When Bi₂CdI₂ in R-3m, No. 166 is calculated with r2SCAN+D4, the ΔH_f is -0.4 eV atom⁻¹. When Zr2O in I41/amd is calculated with r2SCAN, the density is 6.89 g/cm3, the formation energy with respect to competing phases is 79 meV atom⁻¹, the crystal binding energy relative to isolated atoms is 6.63 eV atom⁻¹ and the DOS at E_F is 0.33 per eV per atom. We ran HSEsol, of the electrons alone, at long wavelengths on CdZnP₄ in P4₁, No. 76 and found that its refraction index is 2.904 and its optical birefringence is 0.110. We ran r2SCAN on Li2Rh3As in R-3m and found that its density is 7.22 g/cm3, its formation energy with respect to competing phases is 160 meV atom⁻¹, its crystal binding energy relative to isolated atoms is 4.03 eV atom⁻¹ and its DOS at E_F is 0.60 per eV per atom. We ran r2SCAN+rVV10 on Zr₃Te₄ in R3m, No. 160 and found that its compression modulus is 48 GPa. When YTa₂O₅N (001) in P2₁, No. 4 is calculated with r2SCAN, the γ_surf is 1.2 J m-2. When In₂Ga₃O₇ in P2₁/m, No. 11 is calculated with r2SCAN, the total magnetic moment per atom is 0.0 Bohr magnetons per atom. We ran HSE06 on Li3TlF6 in P31c and found that its calculated lowest direct bandgap is 5.21 eV. We ran r2SCAN on LaMn₃ in Pm, No. 6 and found that its shear elastic modulus is 24 GPa and its modulus of elasticity in tension is 61 GPa. When Ac₃Sb₂S₂ in I2₁3, No. 199 is calculated with r2SCAN (remark: the magnetic order is undecided), the total magnetic moment per atom is 0.0 Bohr magnetons per atom. We ran HSE06, with r2SCAN's spin-orbit correction on Tl₄Ge₈S₃ in R-3m, No. 166 and found that its calculated photodiode band gap is 0.56 eV. We ran PBEsol on YAlSi in Cmcm, No. 63 and found that its ρ(300 K) for 8 nm × 8 nm wire is 26.4 μΩ·cm.